Simulation summary

| crystal | space group | case | method | result |
|---|---|---|---|---|
| Au3Ag3Sn2 | Pmm2 | at 10 GPa | WC | density of states within about 0.2 eV of the Fermi energy 0.304 states/eV per atom |
| GdLaRu4Si4 | Cmmm | ε_biax = +0.5% in the (010) plane | PBEsol | length of lattice vector a 5.935 Å; unit cell dimension b 9.640 Å; length of lattice vector c 5.933 Å; crystal density 7.953 g/cm³; ⟨d_NN⟩ 2.536 Å; d_min(Ru–first shell) 2.369 Å |